According to r²SCAN+U, CoCrSbO6 (space group P4_2nm, tetragonal) has a bulk modulus of 222 GPa. According to DFT (r2SCAN), Rb4Pa3UO12 (space group Im-3m, cubic) has a net magnetic moment μ of 0.1 Bohr magnetons per atom. At the hybrid DFT (HSE06) level, Ba3ScU2O9 (space group Cm, monoclinic) shows a largest unsigned sphere-projected magnetic moment among uranium sites of 1.59 μB. According to DFT (r2SCAN), Na3LiPu3S8 (space group R-3m) has an effective mass of electrons of 23.00 m_e.